PET-MAD-S 1.6 (machine-learned potential) gives tetragonal Rh5Zn4Si(101) (#123) (5.8 Å film) a surface formation energy of 2.14 J/m^2.
r2SCAN predicts that neutral antisite gold on the silver sublattice (site 1 of 2) in hexagonal PdAuAg6 (#187) (24-atom cell) has a density of electronic states g(E) within roughly 0.4 eV on either side of the Fermi level of 0.268 states/eV per atom.
TASK gives cubic LiBa4Bi3O12 (#229) (remark: doubtful) a hole conductivity effective mass (directional harmonic mean) of 1.292 m_e.
SevenNet-0 (machine-learned potential) predicts that rhombohedral VCoSi (#166) (remark: without LO-TO splitting) has a highest Γ-point phonon frequency of 301 cm^-1.
GAM predicts that a germanium atom occupying a silicon lattice site (6-fold site) in benitoite-type BaSi4O9 (1 in 8) (remark: doubtful: it includes the strain energy of another functional's geometry) has a substitution energy of 2.49 eV.
r2SCAN gives rhombohedral Zr2GaN(11-20) (#160) (4.8 Å film) a surface formation energy of 1.79 J/m^2.
HISS predicts that monoclinic Pd2Au8Ag(110) (#12) (7.8 Å film) has a density of electronic states g(E) within roughly 0.2 eV on either side of the Fermi level of 0.182 states/eV per atom.
r2SCAN gives monoclinic Mn2Fe3Ni2 (#12) (remark: not the ground state) a magnetic moment per atom of 2.20 μB/atom.
MACE-MPA-0 (machine-learned potential) predicts that a neutral vacant tin site (site 4 of 4) in trigonal ordered Si0.5Sn0.5 (#156) (32-atom cell, Sn-rich) has a defect formation enthalpy ΔH_f of 2.21 eV.
r2SCAN gives a chromium atom occupying a calcium lattice site (10-fold site) in orthorhombic Ca3SiO (#74) (4.17% Cr) a M_tot per cell of 4.075 Bohr magnetons and a maximum site-projected spin moment of 3.450 Bohr magnetons.
r²SCAN+rVV10 gives tetragonal MgTiCuIn(110) (#99) (6.4 Å film) a density of electronic states g(E) within roughly 0.2 eV on either side of the Fermi level of 0.915 states/eV per atom.
vdW-DF2 predicts that triclinic Sc4Al4SO11 (#1) (close pair) (remark: doubtful: it includes the strain energy of another functional's geometry) has a pair interaction energy (negative = attractive) of -0.535 eV.
HSE06 predicts that a (001)-oriented film of MgZrSb (about 7 Å thick (on the ordered crystal's own axes), with Y for the outermost Mg) has a computed band gap of 0.00 eV.
PBEsol gives a neutral vacant ruthenium site in tetragonal V2Ru (#139) (27-atom cell) a density of electronic states g(E) within roughly 0.4 eV on either side of the Fermi level of 0.870 states/eV per atom.
PBEsol predicts that rhombohedral NiAgCu2(11-20) (#166) (3.9 Å film) has an electron work function of 4.53 eV.
PBEsol gives tetragonal Ac4O4Br3Cl (#107) a hole conductivity effective mass (directional harmonic mean) of 0.721 m_e, a modulus of rigidity (Hill average) of 32.73 GPa, a Hill-averaged Young's modulus of 83.70 GPa, a maximum phonon frequency at Γ (simulation cell) of 481.7 cm^-1, an AcOBr–AcOCl mixing energy (P4/nmm endmembers as reference) of 4.409 meV/atom and a VRH Poisson's ratio of 0.279.
rev-vdW-DF2 gives a platinum atom occupying a copper lattice site in monoclinic MgNi2Cu3 (#12) (1 in 18) a density of electronic states g(E) within roughly 0.4 eV on either side of the Fermi level of 0.646 states/eV per atom.
MACE-MPA-0 (machine-learned potential) predicts that a neutral vacant oxygen site (next to 1 In and 2 Sn) in monoclinic In2Ga2SnO8 (#12) (39-atom cell, from the pure elements) (remark: doubtful: it relaxed to a cell whose proportions differ from the given one's by over 8%) has a defect formation enthalpy ΔH_f of 4.02 eV.
r2SCAN predicts that rhombohedral BiAlO3 (#161) has a volume per atom of 11.1 Å³/atom.
HSE06 gives a neutral vacant scandium site (site 4 of 5) in monoclinic YSc5InN7 (#8) (28-atom cell, from the pure elements) (remark: doubtful: it includes the strain energy of another functional's geometry) a defect formation enthalpy ΔH_f of 10.91 eV.
rev-vdW-DF2 gives monoclinic FeSbSe(100) (#14) (11.3 Å film) (remark: doubtful: it includes the strain energy of another functional's geometry) a surface formation energy of 1.20 J/m^2.
r2SCAN gives a neutral Ir vacancy (site 2 of 3) in Sr2Ir5Ge4 (Fmmm) (33-atom cell) a density of electronic states g(E) within roughly 0.4 eV on either side of the Fermi level of 0.381 states/eV per atom.
MACE-MPA-0 (machine-learned potential) predicts that orthorhombic ScHfZr5Ti (#38) has a bulk modulus B of 96 GPa.
HSE06+D3(BJ) predicts that a sheet of NbSn3S8 (C2/m) (2 layers) (remark: doubtful: the cells may differ in a second way, such as a distortion that only some of them made, so their differences needn't come from the stated change) has an electron work function of 5.79 eV.